First-principles data

Formula	Space group	Case	Theory	Remark	Result
NaCaIrH6	P4/nmm	biaxially strained by +0.8% in the (001) plane	DFT-PBEsol	-	energy relative to the unstrained cell 0.352 meV/atom; mean in-plane stress, positive in tension 0.738 GPa
Co3N	P6_322	biaxially strained by -0.5% in the (11-20) plane	DFT-r2SCAN	doubtful	energy relative to the unstrained cell 0.553 meV/atom; mean in-plane stress, positive in tension -1.860 GPa
Ir3Fe	Cmcm	biaxially strained by -1% in the (001) plane	PET-OMat-S (machine-learned potential)	-	energy relative to the unstrained cell 4.251 meV/atom; mean in-plane stress, positive in tension -4.561 GPa
SrNiO3	P6_3mc	biaxially strained by -2.25% in the (11-20) plane	DFT-PBEsol	-	energy relative to the unstrained cell 8.059 meV/atom; mean in-plane stress, positive in tension -4.641 GPa
CdSnAsSb	Cc	uniaxial [001] strain of -1%	MACE-MPA-0 (machine-learned potential)	-	energy relative to the unstrained cell 0.324 meV/atom; uniaxial stress, positive in tension -0.324 GPa
Li3N	P6/mmm	-1% biaxial strain in the (0001) plane	DFT (LDA)	-	energy relative to the unstrained cell 1.166 meV/atom; mean in-plane stress, positive in tension -1.813 GPa
NiPtAl2	P4/mmm	+1.5% shear deformation between [100] and [001]	PET-OMat-S (machine-learned potential)	-	energy relative to the unstrained cell 0.901 meV/atom; shear stress 1.396 GPa
NaLiGeTeO6	R3	-2% biaxial strain in the (0001) plane	DFT-r2SCAN	-	energy relative to the unstrained cell 10.81 meV/atom; mean in-plane stress, positive in tension -7.546 GPa
C13H10N4O5	C2	-1.5% biaxial strain in the (010) plane	rVV10	-	energy relative to the unstrained cell 0.546 meV/atom; mean in-plane stress, positive in tension -0.621 GPa
Sc3CoGa3Ge2	P-62m	-0.75% uniaxial strain along [1-100]	PET-MAD-S 1.6 (machine-learned potential)	-	energy relative to the unstrained cell 0.477 meV/atom; uniaxial stress, positive in tension -1.194 GPa
L12 NbCo3	Pm-3m	uniaxial [001] strain of -0.8%	PET-MAD-S 1.6 (machine-learned potential)	-	energy relative to the unstrained cell 0.689 meV/atom; uniaxial stress, positive in tension -2.303 GPa
PtNi4	I4/m	+0.8% biaxial strain in the (001) plane	DFT-PBEsol	-	energy relative to the unstrained cell 1.201 meV/atom; mean in-plane stress, positive in tension 2.023 GPa
La2CuO4	Cmce	+3% uniaxial strain along [010]	PET-MAD-S 1.6 (machine-learned potential)	-	energy relative to the unstrained cell 6.273 meV/atom; uniaxial stress, positive in tension 4.904 GPa
HgI	I4/mmm	biaxially strained by -1% in the (001) plane	r2SCAN+D3(BJ)	-	energy relative to the unstrained cell 0.693 meV/atom; mean in-plane stress, positive in tension -0.297 GPa
Ta2VFe3	R-3m	biaxially strained by +1.5% in the (0001) plane	DFT (LDA)	doubtful	energy relative to the unstrained cell 7.731 meV/atom; mean in-plane stress, positive in tension 6.630 GPa
Ca2PbCl6	P-31m	+0.75% biaxial strain in the (0001) plane	r2SCAN+D3(BJ)	-	energy relative to the unstrained cell 0.375 meV/atom; mean in-plane stress, positive in tension 0.382 GPa